formula & symmetry & theory & calculated band gap [eV] \\
\hline
BaBeO$_2$ & Cmcm, orthorhombic & HSE06 hybrid DFT & 4.36 \\
NaBa4Lu3H6O6 & P21/c & DD-RSH-CAM with spin-orbit coupling & 5.25 \\